Crystal, Symmetry, Case, Method, WF [eV]
Mg3TiRh4 (11-20), "R-3m, #166", 8.7 Å film, DFT-PBEsol, 4.31